Calculated properties

Sr6ScAl(BO3)6 (space group R-3), Li on Sr's site / r2SCAN with HSE06 band edges (remark: further charges may be stable) / zero phonon line (electron capture at charge 0): 5.28 eV / relaxation energy (electron capture at charge 0): 1.29 eV / mean phonon energy (electron capture at charge 0): 81 meV / lower bound on the Huang Rhys factor (electron capture at charge 0): 15.8 / classical barrier to nonradiative capture (electron capture at charge 0): 3.10 eV / emission peak if radiative (electron capture at charge 0): 3.99 eV